First-principles data

rVV10 gives C5H8Cl8Ta2O5 (space group P21/c) a cell volume per atom of 15.7 A^3/atom.

vdW-DF-cx predicts that Ag8Zr (space group I4/mmm) has a formation energy of 0.04 eV/atom.

PBEsol gives In2Cu2Hf2Se5S (space group Pm) a cell volume per atom of 22.8 A^3/atom.

r2SCAN predicts that YbMnIn5 (space group P4/mmm) has a formation energy of -0.32 eV/atom.

r2SCAN-L gives Ca3CdO (space group Pm-3m) a cell volume per atom of 23.0 A^3/atom.

HSE06 predicts that Sr2In2S5 (space group Ima2) has a theoretical lowest direct bandgap of 1.381 eV.

GAM gives Ir2ZnAl (space group Pm-3m) a cell volume per atom of 13.7 A^3/atom.

r2SCAN gives Ba4WSnO8 (space group P4/mmm) a cell volume per atom of 16.0 A^3/atom.